formula & space group & theory & ΔH$_{f}$ [eV per atom] \\
\hline
Ni4CuZn3 & P4/mmm & r2SCAN & -0.18 \\
MoSeBr3 & C2/m & r2SCAN+rVV10 & -0.60 \\
KNa$_{2}$Sb & Fm$\bar{3}$m & PBE & -0.44 \\
CrO$_{6}$TeYb & P2$_{1}$2$_{1}$2 & r2SCAN+U & -2.27 \\
La2AcAu3Sb4 & I-42d & r2SCAN+rVV10 & -1.08 \\
BeCu$_{3}$I$_{5}$ & P1 & r2SCAN+rVV10 & -0.32 \\
NNbTa$_{2}$ & C222$_{1}$ & r2SCAN & -0.76 \\
MnO$_{5}$S & P4/n & r2SCAN+U & -1.45 \\
BaCs$_{2}$Nb$_{4}$Se$_{12}$ & Cm & r2SCAN+rVV10 & -1.14 \\
Fe$_{4}$NaNb$_{3}$O$_{12}$ & P1 & r2SCAN+U & -2.30 \\
cobalt metaphosphate & C2 & r2SCAN+U & -2.20 \\
AsBaCdF & P4/nmm & r2SCAN+rVV10 & -2.12 \\